Calculated properties

- Ta2AuAl in I4/mmm, (100) surface, 7.8 Å film: r2SCAN+SOC work function 4.18 eV
- Pt3TeSSe4 in P3m1, No. 156, neutral tellurium on the selenium site (site 4 of 4), 36-site supercell, all Δμ = 0 relative to the elemental phases: rVV10 formation energy 0.02 eV
- tetragonal Pd<sub>9</sub>Ni<sub>2</sub>Te (palladium nickel telluride) in No. 123, manganese substituting for palladium (Mn<sub>Pd</sub>) (site 2 of 4), 1/18 substitution: DFT-PBEsol substitution energy -0.69 eV
- Sb7PS12 in Pm: HSE06+D3(BJ) (remark: doubtful: it includes the strain energy of another functional's geometry) energy of mixing from Sb2S3 and P2S3 in the Pnma structure 15.32 meV/atom
- monoclinic intermetallic Pd<sub>8</sub>Au in No. 12: DFT-PBEsol density of states within about 0.4 eV of the Fermi level 1.661 states/eV per atom
- Y3ScAg2 in P4/mmm, (101) surface, 13.6 Å film: DFT-r2SCAN surface energy 1.19 J/m²
- hexagonal intermetallic SrCu in No. 194, palladium substituting for copper (Pd<sub>Cu</sub>) (site 2 of 2), 1/16 substitution: r2SCAN+rVV10 substitution energy -1.05 eV
- trigonal Cs<sub>2</sub>Br<sub>2</sub>ClF<sub>3</sub> in No. 156: DFT-r2SCAN formation energy -1.77 eV per atom
- orthorhombic Sr<sub>2</sub>Au<sub>2</sub>Sb (strontium gold antimonide) in No. 71, (010) surface plane, d<sub>slab</sub> = 9.9 Å: DFT-HSE06 theoretical band gap 0.00 eV
- tetragonal BaAu<sub>2</sub>GaGe (barium gold gallium germanide) in No. 129: DFT-PBEsol volume 22.0 Å³ per atom
- trigonal intermetallic Ti<sub>3</sub>MoRh<sub>2</sub> in No. 164: BEEF-vdW density of states within about 0.4 eV of the Fermi level 0.580 states/eV per atom
- orthorhombic intermetallic IrCo<sub>2</sub>Al<sub>4</sub> in No. 65: SCAN (remark: doubtful: it includes the strain energy of another functional's geometry) formation energy -0.72 eV per atom
- tetragonal Na<sub>4</sub>UO<sub>5</sub> (sodium uranium oxide) in No. 87, neutral vacant oxygen site (Vac<sub>O</sub>) (5-fold site), 40 atoms per supercell: DFT-HSE06 theoretical widest gap near the Fermi level 1.611 eV, theoretical gap between filled and empty levels 0.851 eV, net spin moment of the cell 2 μB, largest spin moment on one atom 0.993 μB
- hexagonal intermetallic Ta<sub>2</sub>PdAl<sub>3</sub> in No. 194, neutral palladium-on-aluminum antisite (Pd<sub>Al</sub>), 36-atom supercell, elemental reference states: DFT-PBEsol formation energy 0.36 eV
- trigonal Sn<sub>3</sub>SeTe<sub>2</sub>(11-20) in No. 164, d<sub>slab</sub> = 8.7 Å: DFT-r2SCAN surface energy 0.21 J/m²
- TaNb2Mo13 in P4/mmm: r2SCAN+D3(BJ)-ATM volume 15.9 Å³ per atom
- enargite-type copper thiophosphate, antimony substituting for sulfur (Sb<sub>S</sub>) (site 1 of 3), 1/16 substitution: DFT-HSE06 (remark: doubtful: it includes the strain energy of another functional's geometry) substitution energy 2.23 eV
- rhombohedral TiMo<sub>2</sub>Si<sub>2</sub>C<sub>5</sub> in No. 160, tantalum substituting for titanium (Ta<sub>Ti</sub>), 1/4 substitution: DFT-r2SCAN lattice constant a 3.174 Å, lattice constant c 40.79 Å, mean distance from the doped site to its 4 nearest neighbours 2.031 Å, change in volume per atom 0.546 %
- ZrTi2MoN2 in P2/m, B substituting for N (next to 4 Ti and 2 Zr), 1 in 8: DFT-r2SCAN lattice constant a 4.896 Å, lattice constant b 3.077 Å, lattice constant c 10.54 Å, mean distance from the doped site to its 6 nearest neighbours 2.199 Å, change in volume per atom 1.859 %
- BaLaPd2P2 in P-3m1, (11-20) surface, 6.3 Å film: DFT-HSE06 density of states within about 0.2 eV of the Fermi level 0.460 states/eV per atom
- cubic intermetallic TiNb<sub>2</sub>Mo(110) in No. 216, d<sub>slab</sub> = 4.5 Å: DFT-r2SCAN density of states within about 0.2 eV of the Fermi level 1.423 states/eV per atom
- Ta3W2Mo in Cmmm, (010) surface, 13.6 Å film: r2SCAN+SOC work function 4.77 eV
- orthorhombic ordered TaW<sub>1.5</sub>Mo<sub>1.5</sub> in No. 25, neutral vacant tantalum site (Vac<sub>Ta</sub>) (next to 4 Mo, 4 Ta and 6 W), 32 atoms per supercell: DFT-r2SCAN density of states within about 0.4 eV of the Fermi level 0.543 states/eV per atom
- trigonal LaScNi<sub>2</sub>Si<sub>2</sub> (lanthanum scandium nickel silicide) in No. 164, (11-20) surface plane, d<sub>slab</sub> = 6.2 Å: r2SCAN+rVV10 density of states within about 0.2 eV of the Fermi level 0.736 states/eV per atom